Calculated properties

At the RPBE + transition-state theory with r2SCAN vibrations level, orthorhombic hafnium disilicide [Cmcm, No. 63] (stoichiometric crystal) (remark: the same calculation in r2SCAN missed its lab check on diffusion in compounds; a lower path may exist) shows a Arrhenius activation energy at 300 °C of the net-transport (not tracer) diffusivity of Hf (along a) of 3.63 eV, a log10 of the net-transport (not tracer) diffusivity of Hf in cm²/s at 100 °C (along a) of -49.8, a log10 of the net-transport (not tracer) diffusivity of Hf in cm²/s at 300 °C (along a) of -32.7 and a log10 of the net-transport (not tracer) diffusivity of Hf in cm²/s at 400 °C (along a) of -28.0.